{"compound": "tetragonal RuB(110) slab", "space_group": "I41md, #109", "system": "9.0 Å thick film", "method": "WC", "DOS near E_F (about ±0.2 eV) [states/eV per atom]": 0.765}
{"compound": "monoclinic La8Al2Ge(001) slab", "space_group": "C2/m, #12", "system": "13.4 Å thick film", "method": "HSEsol", "computed energy band gap [eV]": 0.00}
{"compound": "hexagonal Ga2TeSe", "space_group": "P63mc, #186", "system": "ultrathin sheet, N = 3 layers", "method": "r2SCAN+D3(BJ)", "remark": "doubtful", "ionization potential [eV]": 5.70}
{"compound": "monoclinic V5Mn6Ga", "space_group": "C2/m, #12", "system": "Cr(V) center (site 2 of 3), on 1 of 10 sublattice sites", "method": "r2SCAN meta-GGA", "remark": "doubtful", "substitution energy [eV]": 0.32}
{"compound": "CaIr2GaSi", "space_group": "P4/nmm", "system": "(100) surface, 8.2 Å film", "method": "r2SCAN+SOC", "DOS near E_F (about ±0.2 eV) [states/eV per atom]": 0.423}
{"compound": "Zr3AlC2 MAX phase", "space_group": "P63/mmc", "system": "In substituting for Zr (6-fold site), 1 in 18", "method": "r2SCAN meta-GGA", "substitution energy [eV]": 5.38}
{"compound": "trigonal Cd3SSe2", "space_group": "P31m, #157", "method": "optB88-vdW", "computed largest gap near E_F [eV]": 0.758, "computed gap between the highest occupied and lowest unoccupied levels [eV]": 0.758}
{"compound": "rhombohedral YC3O6H3", "space_group": "R3m, #160", "system": "N(O) center (2-fold site), on 1 of 12 sublattice sites", "method": "HSE06 hybrid DFT", "substitution energy [eV]": 4.30}
{"compound": "orthorhombic Ta2NbAsP2", "space_group": "Amm2, #38", "method": "PBEsol+DMFT", "max. long-lived d moment (PM state) [Bohr magnetons]": 0.033, "maximum short-time (τ = 0) d-shell moment [Bohr magnetons]": 1.716, "quasiparticle mass renormalization": 1.031}
{"compound": "Pt5Se7Te3", "space_group": "Cm", "system": "sheet, 1 layer", "method": "HSE06+D3(BJ)", "computed E_g^dir [eV]": 1.487}
{"compound": "tetragonal Ca2SnBi4", "space_group": "I4/mmm, #139", "system": "V(Bi)^0 center, 28-atom supercell, elemental reference states", "method": "r2SCAN meta-GGA", "remark": "doubtful", "ΔE_f [eV]": 0.67}
{"compound": "monoclinic Rb2ZrCl4Br2(010) slab", "space_group": "C2/m, #12", "system": "14.5 Å thick film", "method": "HSE06 hybrid DFT", "surface energy per unit area [J m-2]": 0.06}
{"compound": "Nb2SiSSe", "space_group": "P3m1", "method": "rev-vdW-DF2", "DOS near E_F (about ±0.4 eV) [states/eV per atom]": 0.468}
{"compound": "ε-FeSi", "system": "W(Fe) center, on 1 of 16 sublattice sites", "method": "DFT (PBEsol)", "cell parameter a [angstrom]": 4.440, "⟨d_NN⟩ (dopant site, 13-fold coordination) [angstrom]": 2.590, "change in cell volume per atom [%]": 2.545}
{"compound": "Sc4B7C", "space_group": "Cmmm", "system": "close pair", "method": "HISS", "DOS near E_F (about ±0.4 eV) [states/eV per atom]": 0.196}
{"compound": "monoclinic SrIn2P2", "space_group": "C2/m, #12", "method": "r2SCAN meta-GGA", "bulk modulus K [GPa]": 57}